Compound & Space group & System & Method & Remark & Result \\
\hline
L12 HfPt$_3$ & Pm$\bar{3}$m & (001) plane strained biaxially by -2.25%, remaining dimensions unchanged & HSE & without LO-TO splitting & highest phonon wavenumber at q = 0 (without LO–TO splitting) 190 cm⁻¹ \\
FrK2F3 & P-3m1 & +1.2% uniaxial strain along [0001] & DD-RSH-CAM & doubtful: the differences between the cells may be largely numerical noise or rounding & calculated energy band gap 10.85 eV \\